compound, symmetry, system, functional, result
BaNiO₂, "Cmcm, no. 63", "(100) surface plane, 5.6 Å film", r²SCAN+rVV10, surface energy 1.27 J m⁻²
r-TiAl₂, -, "palladium-for-titanium substitution, 1 in 8", BEEF-vdW, ΔE_sub 0.15 eV